Simulation summary

r2SCAN meta-GGA predicts that MoSi$_2$ (No. 180) (C40 structure, in shear on (11-21) along [1-100], other stresses relaxed) (remark: treated as a metal, though r2SCAN gives it a small gap) has an interatomic distance of the most elongated Mo-Si neighbor pair at 0% applied shear strain of 2.635 Å, an interatomic distance of the most elongated Mo-Si neighbor pair at 1.4% applied shear strain of 2.653 Å, an interatomic distance of the most elongated Mo-Si neighbor pair at 3.5% applied shear strain of 2.681 Å, an interatomic distance of the most elongated Mo-Si neighbor pair at 7% applied shear strain of 2.736 Å, an interatomic distance of the most elongated Mo-Si neighbor pair at 10.5% applied shear strain of 2.800 Å and an interatomic distance of the most elongated Mo-Si neighbor pair at 14% applied shear strain of 2.879 Å.